First-principles data

[evGW0@r2SCAN] Rb2KInF6 [I4/m], Pb substituting for In, 1 in 4: theoretical occupied-unoccupied gap = 3.902 eV
[DFT (LDA)] HfZr2S6 [P-31m], sheet, 3 layers: theoretical bandgap energy = 0.99 eV
[DFT-HSE06] chalcopyrite GaAlAs2 [I-42d], (110) surface, 14.0 Å film: mean nearest-neighbor separation = 2.444 Å, film thickness t from the outermost nuclear positions = 12.51 Å, min. internuclear distance = 2.419 Å
[DFT-HSE06] SnGe4Si [Pm, #6], point defect In_Sn (next to 3 Ge and 1 Si), 1 out of 4 (remark: doubtful: it includes the strain energy of another functional's geometry): substitution energy E_sub = 0.47 eV
[DFT (LDA)] MgCd3Hg4Se8 [C2, #5] (remark: doubtful: it includes the strain energy of another functional's geometry): ΔE_mix vs. C2/c MgHgSe2 and C2/c CdHgSe2 = 0.871 meV per atom
[DFT (LDA)] TiNb2Ge [Cmcm] (remark: doubtful: it includes the strain energy of another functional's geometry): formation energy per atom = -0.29 eV atom⁻¹
[DFT-HSE06] La2Cu3AuAs4 [P-4m2], neutral As vacancy (site 1 of 3), 40-atom cell, from the pure elements (remark: doubtful: it includes the strain energy of another functional's geometry): ΔE_f = 0.21 eV
[DFT-r2SCAN] (11-20) Nb3TiC2Ge2 surface [P3m1, #156], 7.9 Å thin film: theoretical bandgap energy = 0.00 eV
[DFT-HSE06] CaPt6B2 [P-31m, #162], point defect Ca_i (q = 0), 27-atom supercell, referenced to the pure elements (remark: doubtful: it includes the strain energy of another functional's geometry): ΔE_f = -2.61 eV
[DFT-HSE06] InGa5N6 [C2, #5]: theoretical minimum vertical band gap = 2.459 eV
[rVV10] TaWMo2S8 [Pm, #6], point defect V_S (q = 0) (site 5 of 8), cell size N_atoms = 24: density of states N(E) averaged over approximately E_F ± 0.4 eV = 0.354 states/eV per atom
[DFT-r2SCAN] WCoGe [P31m], Sb substituting for Ge (9-fold site), 1 in 9: substitution energy E_sub = 1.21 eV
[DFT-HSE06] Sr2TiTaO6 [Fm-3m, #225], point defect V_Ti (q = 0), 40-atom supercell, referenced to the pure elements (remark: doubtful: it includes the strain energy of another functional's geometry): ΔE_f = 3.84 eV
[DFT-HSE06] (111) AuAg3In8 surface [Pm-3m, #221], 7.6 Å thin film: work function = 3.88 eV
[AM05] Pb8SSe6Te [Cmmm, #65], point defect P_Se (site 2 of 2), 1 out of 12 (remark: doubtful: it includes the strain energy of another functional's geometry): substitution energy E_sub = 1.95 eV
[PBE0] Zr3TiNi4Ge4 [P-43m, #215]: bulk modulus = 156 GPa
[DFT-HSE06] BaSr2GaO4F [I4/mcm, #140], point defect Cd_Ga, 1 out of 4: theoretical maximum bandgap in the neighbourhood of the Fermi energy = 4.334 eV, theoretical occupied-unoccupied gap = 0.706 eV, total spin moment m_s of the cell = 1 μ_B, largest on-site spin moment = 0.206 μ_B
[SevenNet-l3i5+D3(BJ) (machine-learned potential)] AgBi2O3F [P2_1/m, #11] (remark: without LO-TO splitting): highest-frequency Γ mode without LO–TO splitting = 529 cm^-1
[DFT-PBEsol] Ti4Mo [I4/m], (100) surface, 10.7 Å film: work function = 3.81 eV
[rVV10] Sn2PtS4Se2 [Cm, #8] (remark: doubtful: it relaxed to a cell whose proportions differ from the given one's by over 8%): bulk modulus = 40 GPa
[DFT (LDA)] InGa6AlN8 [F-43m, #216], point defect Cu_i (q = 0), cell size N_atoms = 32 (remark: doubtful): total spin moment m_s of the cell = 0.000 μ_B, largest on-site spin moment = 0.000 μ_B
[DFT-HSE06] Ti2Ge [P4/nmm]: density of states N(E) averaged over approximately E_F ± 0.2 eV = 0.646 states/eV per atom
[sX-LDA] (100) NaBeP surface [P4/nmm, #129], 13.1 Å thin film: theoretical bandgap energy = 1.57 eV
[r2SCAN+D3(BJ)-ATM] Fr2SiCl6 [Fm-3m, #225], point defect V_Fr (q = 0), cell size N_atoms = 36: total spin moment m_s of the cell = 1 μ_B, largest on-site spin moment = 0.040 μ_B